Calculated properties

formula, symmetry, system, method, remark, result
H/Si0.5Ge0.5(100)-(2×1) with two H per dimer (one on each atom), -, "band of the bend of GeH bonded to three Si (mixed with the bend of GeH bonded to Ge and two Si; 2 modes per cell) at the reacting site before the step Si-H* + MoO2Cl2 → Si-MoO2Cl* + HCl, 1.2 nm² cell", r²SCAN+rVV10, one random arrangement of the alloy, lower end of the band's harmonic frequency range 559 cm-1; highest harmonic frequency in the band 573 cm-1
a free-standing (100) film of 8 cation layers cut from tetragonal (P42/nmc) Hf0.5Zr0.5O2, -, "indexed on a 3.6 × 3.6 × 5.2 Å cell, Hf and Zr in alternate planes, at -3% biaxial strain, bare", one-shot HSE06 on r²SCAN+rVV10 orbitals and geometries, "not checked against measurements; the film left that phase as it relaxed, and what it became depends on the search; the k-mesh can miss a band edge", ionisation energy on the higher-vacuum-level side 7.14 eV; IE (lower-E_vac face) 6.95 eV; electron affinity (EA) at the higher-vacuum-level face 2.40 eV; E_vac − E_CBM on the side where the vacuum level is lower 2.21 eV; calculated bandgap (counting any surface states) 4.75 eV
GaHf2Sb3, P-4m2, r2SCAN structure, r²SCAN with spin–orbit coupling, -, a-axis ρ₀λ figure of merit in the constant-mean-free-path approximation 15.6 ×10⁻¹⁶ Ω m²; ρ₀λ product along c (constant mean free path approximation) 67.3 ×10⁻¹⁶ Ω m²; resistivity-mean free path product ρλ in the constant-λ approximation (from the orientationally averaged conductivity) 21.0 ×10⁻¹⁶ Ω m²
4H-silicon carbide, -, "(As(Si) + Va(C)) complex, on the hexagonal site of Si and the quasi-cubic site of C, net spin 1 μB at charge 0 and 0 μB at charge -1", DFT (r2SCAN), -, "total mass-weighted distortion ΔQ (0/-1) 2.28 amu^½ Å; largest atom displacement on changing charge state, 0/-1 0.31 Å"
"In-Ga-Zn oxide (amorphous, 1:4:1 metal atomic ratio)", -, "Ga atom (bonded to 4 O; 3.62 Å from the defect) at an O vacancy (charge +2; the missing O was bonded to 1 In and 2 Ga; nearest metals In at 2.2 Å, Ga at 2.7 Å, Ga at 2.8 Å, In at 3.3 Å and Ga at 3.5 Å)", DFT (r2SCAN), "not checked against measurements; a learned potential made the glass; without the cell's charged background, about 0.2 eV higher per unit of positive charge; with the core hole its sign may differ", "initial-state ΔBE(Ga 1s) vs. the Ga mean in the defect-free film 0.31 eV; initial-state contribution to the Ga 1s binding energy shift, referenced to the same atom with no defect present 0.15 eV"
"In-Ga-Zn oxide (amorphous, 1:1:4 metal atomic ratio)", -, "O atom (bonded to 4 Zn at 1.92 to 2.03 Å), defect-free, quenched sample 4", r²SCAN with semicore states, such values missed their lab check; a learned potential made the glass, ¹⁷O quadrupolar coupling constant C_Q 1.59 MHz
single NH3 molecule on a free-standing h-BN monolayer with a pore formed by removing one six-membered ring and passivating each of the 6 edge atoms with one H, -, -, RPBE-D3(0) on r²SCAN+rVV10 geometries, "r2SCAN+rVV10 missed its lab check on the few such cases measured; the gas bonds to the opening on its way, and may stay there; the molecule can also react with the sheet; partly strain, at r2SCAN+rVV10's lattice constant", relative energy of the membrane-crossing TS (free gas + sheet = 0) 0.96 eV; translocation barrier measured from the physisorption minimum 1.19 eV
one nitrogen atom incorporated on the nickel sublattice of NiSi at 3.3 Å below the Ni/Si-terminated (010) face, -, "axes b < a < c, N relaxes off the site", rev-vdW-DF2, -, height of the nitrogen atom over the uppermost atoms of the pristine surface -3.29 Å; off-site displacement of N 1.07 Å; shortest N–Si distance 1.81 Å; shortest N–Ni distance 1.95 Å; net charge on nitrogen (Bader partitioning) -2.09 e; largest host-lattice atomic displacement u_max 0.42 Å
gas-phase dissociative ionization e⁻ + TaCl4(NEtMe) → TaCl4⁺ + NEtMe + 2 e⁻, -, -, B2GP-PLYP-D3(BJ)//ωB97X-D3(BJ), not checked against measurements, reaction threshold energy from thermochemistry at 0 K 10.52 eV
bare Ru(0001) versus amorphous Si3N4 with 4.3 F and 4.3 NH per nm², -, "initial uptake of tricarbonyl(trimethylenemethane)ruthenium after the inhibitor aniline (100 Pa; a layer with a one-molecule gap in each cell wherever it stays), precursor at 10 Pa", transition-state theory on optB88-vdW//r²SCAN+rVV10 (no better than guessing on published processes), "r2SCAN+rVV10 missed its lab check on sticking probabilities; first steps on ideal surfaces, not a film's selectivity; one patch of a glass that a learned potential made; the slab has a lower form; this approach missed its lab check on selectivity; uptake on Ru(0001) may be too high; uptake on fluorinated Si3N4 may be too low", log10 of the uptake rate on Ru(0001) over that on fluorinated Si3N4 (150 °C) 12.7
TiSi2, Fddd, "Cl on Si's site, with a the shortest axis and c the longest", PBEsol + defect scattering theory, not checked against measurements, direction-averaged residual resistivity per atomic percent in the dilute limit 9.30 μΩ cm per at.%
low-density amorphous structure of InGaZnO4 at 4.75 grams per cubic centimetre, -, "O atom (bonded to 2 In, 1 Ga and 1 Zn at 1.83 to 2.28 Å), defect-free, quenched sample 2", r²SCAN with semicore states, "such values missed their lab check; a learned potential made the glass; the sign means little, as η is near 1", ¹⁷O quadrupolar coupling constant C_Q 4.19 MHz
gas-phase electron-impact dissociative ionization e + SiH2 → SiH⁺ + H + 2e, -, -, PBE0-D3(BJ)//ωB97X-D3(BJ), not checked against measurements, reaction threshold energy from thermochemistry at 0 K 11.16 eV
β-Si3N4, P63/m, "interstitial C, charge 0, spin 1, about Cs symmetry, nucleus: C with 1 N at 1.40 Å and 3 Si at 1.86 Å, part of the defect, 1.4 Å from the atom with the most spin", r²SCAN on HSE06 geometries, -, integrated spin magnetization in the atom's Voronoi volume 0.108 electrons
reaction Rh(cod)Cp(g) + 35/2 H2(g) → Rh(s) + 13 CH4(g), -, "cod: 1,5-cyclooctadiene", optB88-vdW//rev-vdW-DF2, "this method missed its lab check, putting depositions too far uphill", electronic energy of reaction -13.93 eV; reaction Gibbs energy at 200 °C with all gaseous species at partial pressures of 1 bar -9.23 eV; reaction Gibbs energy at 300 °C with all gaseous species at partial pressures of 1 bar -8.78 eV; reaction Gibbs energy at 400 °C with all gaseous species at partial pressures of 1 bar -8.27 eV
one Ti atom on substrate-free graphene with a V6 hole (one C6 ring removed) and one F attached to each of its 6 rim atoms, -, -, rev-vdW-DF2 on r²SCAN+rVV10 geometries, the same calculation in r2SCAN+rVV10 missed its lab check, "transition-state energy relative to the isolated atom, for passage through the sheet -1.71 eV; energy at the through-sheet saddle point with respect to an adatom on the defect-free sheet 0.05 eV"
surface reaction CH2C(O)CHCHCHCH(ads) + O(ads) → CHCHCHCHC(CH)O(ads) + OH(ads) on Ir(211), -, -, harmonic transition-state theory on rev-vdW-DF2, this method missed its lab check on barriers; a much lower path may exist, "log₁₀(k1/s⁻¹), forward step, per site with θ = 1 for each adsorbed reactant, T = 200 °C -4.7; log₁₀(k1/s⁻¹), forward step, per site with θ = 1 for each adsorbed reactant, T = 300 °C -1.5; log₁₀(k1/s⁻¹), forward step, per site with θ = 1 for each adsorbed reactant, T = 400 °C 0.7; log10 of the reverse rate constant in s⁻¹ at 300 °C, per site at unit coverages -1.8"
the reaction CH3NC* → CH2NC* + H* on Mo(110), -, -, RPBE//rev-vdW-DF2, -, barrier height from the adsorbed reactant to the transition state 1.06 eV
the 180° domain wall on (10-10) in wurtzite InN, -, "the zigzag inversion boundary IDB*, at +2% biaxial strain across the polar axis", r²SCAN+rVV10, not checked against measurements; one structure has almost no gap, γDW 200 mJ/m²; domain-wall motion barrier per unit wall area 280.9 mJ/m²
cubic yttrium oxide, Ia-3, "Va(Y) defect, charge +1, spin 1, on the Y site with 6 O at a mean 2.28 Å, about C1 symmetry, nucleus: O with 3 Y at 2.15 to 2.23 Å, 3.14 Å from the atom with the most spin", r²SCAN on HSE06 geometries, the state is in doubt, integrated spin magnetization in the atom's Voronoi volume 0.099 electrons
α-quartz SiO2, P3221, "vacancy of O next to interstitial H, charge +1, C1 symmetry, atom: the defect's H, with 1 Si as neighbours", DFT (r2SCAN), further local modes may be missing, on-site IFC along the stiffest principal axis (rest of the lattice fixed) 19.2 eV/Å²; on-site force constant along the intermediate principal axis (all other atoms fixed) 2.67 eV/Å²; minimum principal value of the onsite force-constant tensor Φii (all other atoms clamped) 2.53 eV/Å²; decrease in harmonic zero-point energy on replacing hydrogen with deuterium 70 meV
the gas-phase ligand exchange BCl3 + Al(C2H5)3 → BCl2CH2CH3 + Al(C2H5)2Cl, -, -, r²SCAN-D4//ωB97X-D3(BJ), not checked against measurements, "enthalpy of activation at 298 K (singlet pathway, from separated reactants) -8.5 kJ/mol"
chain-C6 adsorbed on Si-terminated CoSi2(111), -, chain-C6: a chain of bare carbon atoms, rev-vdW-DF2, this method missed its lab check; the surface itself rearranges, ΔEf [CH4(g)/H2(g) reference] 11.56 eV
bare W(110) surface, -, "Si atom (in ClSi; bonded to Cl, and to 4 W of the surface) of reacted Si2Cl6 (split into ClSi (on W), Cl2Si (on W) and 3 × Cl (on W)), coverage 0.88 per nm²", r²SCAN ΔSCF on r²SCAN+rVV10 geometries, "its lab check passed, but had no case like this; other products may be lower", "binding energy of the Si 2p3/2 photoemission line (zero at the Fermi level, calibrated using one measured line) 99.51 eV"
OH-terminated amorphous Al2O3 (7.2 OH nm⁻²), -, "reaction O-H* + SiMe2(NMe2)2 → O-SiMe2(NMe2)* + HNMe2 (SiMe2(NMe2)2 = bis(dimethylamino)dimethylsilane), 1.11 nm² cell", ωB97M-V//r²SCAN+rVV10, not checked against measurements; one patch of a glass that a learned potential made; the gaseous product is hardly bound there; the slab has a lower form, E(adsorbed products) − E(separated reactants) -0.87 eV
wurtzite AlN, P63mc, "Pt on Al's site, charge -3, Pt relaxed off the site", DFT-PBEsol, -, minimum platinum–aluminum separation within the combined coordination environment of Pt and its starting site 2.47 Å; Pt–Al bond-stretching force constant (closest Al atom among the neighbours of Pt and of its original site) 4.6 eV/Å²
amorphous In-Zn oxide (In:Zn = 1:1), -, "O atom (bonded to 4 Zn; 3.34 Å from the defect) at an O vacancy (charge 0; the missing O was bonded to 1 In and 3 Zn; nearest metals In at 1.5 Å, Zn at 1.7 Å, Zn at 2.4 Å, Zn at 2.4 Å and In at 3.4 Å)", DFT (r2SCAN), such values missed their lab check; a learned potential made the glass, ¹⁷O quadrupolar coupling constant C_Q 2.63 MHz; EFG asymmetry parameter η 0.07
"t-phase (P42/nmc) ZrO2 with 12.5% Si substitution on the cation sublattice in a clustered, adjacent-site configuration", -, "stress-free, Zr28Si4O64 cell", DFT (LDA), "not checked against measurements; the tetragonal cell is distorted, and is tetragonal only on average", tr(ε∞)/3 5.32
Si(SiH3)(PH2)(OH)–H in an aqueous environment, -, before any attack on the bond shown by the dash, B3LYP-D4/C-PCM, -, Si-H bond distance (bond to the leaving group) 1.489 Å
wurtzite GaN, P63mc, "Si on Ga's site next to a vacancy of N, net spin 1 μB at charge +3 and 0 μB at charge +2, in a metastable form at charge +2", r²SCAN + one-dimensional multiphonon theory with HSE06 coupling, "one charge is never the lowest (negative U); the pair isn't bound at some charges; one charge would lose its carrier to a band; other routes probably dominate; such values missed their lab check badly, and real capture can be far faster", "electron-capture cross section of the +3 charge state at 300 K, direct multiphonon process 1e-19 cm²"
an isolated pair of neutral S and Kr atoms, -, "lowest electronic state found, classical scattering by the repulsive part of the potential, S striking Kr at rest, by laboratory energy", scalar-relativistic r²SCAN, not checked against measurements, nuclear stopping cross section at 138 eV 219 eV Å²; nuclear stopping cross section at 415 eV 385 eV Å²; nuclear stopping cross section at 1383 eV 612 eV Å²; nuclear stopping cross section at 4148 eV 870 eV Å²
the gas-phase dissociation HfMe2 → HfMe + CH3, -, -, ωB97M-V//ωB97X-D3(BJ), not checked against measurements; the spin-orbit correction may lower a closed shell slightly too much, energy required to break the bond at T = 0 K 3.03 eV